DFT results

## Zn2SeS (I-42d), (102) surface
r²SCAN results
IP: 6.1 eV

## O3TiV (R-3, No. 148), (01-12) facet
r²SCAN results
IP: 3.6 eV

## BaCdGeTe4 (Ama2, No. 40), (110) facet
r²SCAN results
IP: 5.4 eV

## Zn8In7Al8SbO32 (C2/m), (021) surface
r²SCAN results
IP: 5.0 eV